Computed values

Pt5Ag6, (100) film, about 9 Å thick ({211} on the underlying cubic axes), with Pd for the outermost Pt
functional: vdW-DF-cx
DOS within ~0.2 eV of EF: 0.507 states/eV per atom

Y₃PtZn₂(11-20) surface in P-3m1, 9.8 Å slab
functional: DFT (LDA)
DOS within ~0.2 eV of EF: 0.731 states/eV per atom

IrAl3 in Cmcm, (001) surface, 12.7 Å film
functional: MS-B86bl
DOS within ~0.2 eV of EF: 0.372 states/eV per atom

Cu₈P(100) surface in I4/mmm, 15.1 Å slab
functional: DFT-r2SCAN
DOS within ~0.2 eV of EF: 0.335 states/eV per atom

CrPd₄(001) surface in I4/m, 5.8 Å slab
functional: HSEsol
remark: not the ground state
DOS within ~0.2 eV of EF: 0.394 states/eV per atom
spin polarisation near the Fermi level: 38.74 %
highest spin moment of any atom: 3.788 μ_B

CaCoMnGe₂(100) surface in I-4m2, 3.9 Å slab
functional: GAM
DOS within ~0.2 eV of EF: 0.624 states/eV per atom
spin polarisation near the Fermi level: -5.36 %
highest spin moment of any atom: 3.694 μ_B

CaIn₂Ge₂(11-20) surface in P-3m1, 8.9 Å slab
functional: TM
DOS within ~0.2 eV of EF: 0.061 states/eV per atom

BaAu₂GaGe(100) surface in P4/nmm, 6.9 Å slab
functional: DFT (LDA)
DOS within ~0.2 eV of EF: 0.673 states/eV per atom

tin arsenide, film with its surfaces parallel to the (10-10) planes, ~10 Å thick, outermost As replaced by Au
functional: DFT (LDA)
remark: doubtful
DOS within ~0.2 eV of EF: 0.285 states/eV per atom

PtSi₂(100) surface in Pnnm, 11.3 Å slab
functional: DFT-r2SCAN
DOS within ~0.2 eV of EF: 0.459 states/eV per atom

La3NiCu3 in C2/m, (100) surface, 10.0 Å film
functional: SOGGA
DOS within ~0.2 eV of EF: 0.954 states/eV per atom

MgSc₃Fe₂ in P4/mmm
functional: r²SCAN-L
DOS within ~0.2 eV of EF: 0.888 states/eV per atom

PtCuAl in P-3m1, (11-20) surface, 6.4 Å film
functional: r²SCAN+SOC
remark: doubtful
DOS within ~0.2 eV of EF: 0.409 states/eV per atom

Sc₃Ta₂NbC₆, film with its surfaces parallel to the (010) planes, ~14 Å thick ({11-20} of the parent hexagonal lattice), outermost Sc replaced by Hf
functional: DFT (LDA)
DOS within ~0.2 eV of EF: 0.308 states/eV per atom

Ir₃Pt(11-20) surface in R-3m, 5.5 Å slab
functional: DFT-PBEsol
DOS within ~0.2 eV of EF: 1.661 states/eV per atom

ZrCd₃(111) surface in Pm-3m, 10.0 Å slab
functional: TM
remark: doubtful
DOS within ~0.2 eV of EF: 0.844 states/eV per atom

Co₂Pd₆Ni(100) surface in Fmmm, 3.8 Å slab
functional: DFT-HSE06
remark: doubtful: the cells may be in different spin or electronic states, so their differences needn't come from the stated change
DOS within ~0.2 eV of EF: 0.271 states/eV per atom
spin polarisation near the Fermi level: 3.07 %
highest spin moment of any atom: 2.552 μ_B

Ti₃PdAl₂(100) surface in Cmmm, 5.7 Å slab
functional: DFT-PBEsol
DOS within ~0.2 eV of EF: 1.246 states/eV per atom

Sc₃Ir₂In₃ in P-62m
functional: DFT-PBEsol
DOS within ~0.2 eV of EF: 0.700 states/eV per atom

PdAgSn₄(101) surface in P4/mmm, 7.6 Å slab
functional: DFT-HSE06
remark: doubtful
DOS within ~0.2 eV of EF: 0.315 states/eV per atom

BaCuAlSi2 in I-4m2, (100) surface, 8.7 Å film
functional: vdW-DF3-opt1
DOS within ~0.2 eV of EF: 0.344 states/eV per atom

LaNiGe₂(001) surface in Pnma, 15.7 Å slab
functional: DFT-PBEsol
DOS within ~0.2 eV of EF: 0.547 states/eV per atom

ordered Hf₀.₈Ti₀.₂C, film with its surfaces parallel to the (100) planes, slab thickness ca. 7 Å, Miller indices {310} in the underlying cubic lattice, Si substitution at the outermost C positions
functional: DFT-HSE06
DOS within ~0.2 eV of EF: 0.281 states/eV per atom

YCo₂BGe(100) surface in I4mm, 3.7 Å slab
functional: DFT-PBEsol
remark: doubtful
DOS within ~0.2 eV of EF: 0.862 states/eV per atom

AgCuAu2Sn2 in Immm, (100) surface, 4.0 Å film
functional: DFT-PBEsol
remark: doubtful
DOS within ~0.2 eV of EF: 0.371 states/eV per atom

SrCaAuAl in Amm2
functional: DFT-PBEsol
DOS within ~0.2 eV of EF: 0.838 states/eV per atom
Fermi-surface average of vF: 4.028 10⁵ m/s

V₂WRh in P4/mmm
functional: DFT-HSE06
DOS within ~0.2 eV of EF: 0.874 states/eV per atom

Ti₄CoZn₃ in P4/mmm
functional: DFT-HSE06
DOS within ~0.2 eV of EF: 0.445 states/eV per atom

Sc₃Mn₂PdGe₃ in Amm2
functional: vdW-DF2
remark: not the ground state
DOS within ~0.2 eV of EF: 0.702 states/eV per atom
spin polarisation near the Fermi level: -28.36 %
highest spin moment of any atom: 1.910 μ_B

CaNbIr2Al in I-4m2, (100) surface, 4.1 Å film
functional: SG4
DOS within ~0.2 eV of EF: 0.837 states/eV per atom

InAu₂Sb(110) surface in P4/mmm, 11.2 Å slab
functional: DFT-PBEsol
remark: doubtful: this method may have relaxed the cell to another structure than the given one
DOS within ~0.2 eV of EF: 0.378 states/eV per atom

PtAuAg₂(010) surface in C2/m, 8.5 Å slab
functional: DFT (LDA)
remark: doubtful
DOS within ~0.2 eV of EF: 0.426 states/eV per atom